Simulation summary

the gas-phase reaction BH2Et → BH + C2H6 was studied in ωB97M-V//PBE0-D3(BJ) (remark: not checked against measurements), where its reaction enthalpy ΔHr at T = 298 K equals 353.6 kJ mol⁻¹, its reaction Gibbs free energy at 298 K and 1 bar equals 318 kJ mol⁻¹, its reaction Gibbs free energy at 500 K and 1 bar equals 294 kJ mol⁻¹ and its reaction Gibbs free energy at 700 K and 1 bar equals 271 kJ mol⁻¹.
the gas-phase oxidative addition Ru(tmm)(CO)2 + Si2H6 → Ru(SiH3)2(tmm)(CO)2 (tmm: trimethylenemethane) was studied in PBE0-D3(BJ)//ωB97X-D3(BJ) (remark: the same calculation in ωB97M-V missed its lab check on transition metals' reaction enthalpies; the bond is only partly broken in the product), where its enthalpy change of the reaction at 298 K equals -136.0 kJ mol⁻¹.